Calculated properties

When MnFeCo3Ni3 [Cccm] is calculated with GGA-PBEsol, the magnetic moment is 1.4 μB per atom.